Computed values

Formula  System  Method  Remark  O-Al separation at the saddle point (bond formed in the reaction) [Å]  H-F separation at the saddle point (bond formed in the reaction) [Å]  Hydrogen-oxygen distance in the transition-state geometry, for the bond that breaks [Å]  Fluorine-aluminum distance in the transition-state geometry, for the bond that breaks [Å]  Lower bound on the imaginary frequency of the transition state [cm^-1]
amorphous Al₂O₃ (7.2 F nm⁻²)  ligand transfer F* + Hacac → acac* + HF, which hands acac to a top Al atom (originally bonded to 2 O and 2 F), cell area 1.11 nm²  r2SCAN+rVV10  one patch of a glass that a learned potential made; the surface is metastable, as it has a lower form  2.10  1.13  1.22  1.88  390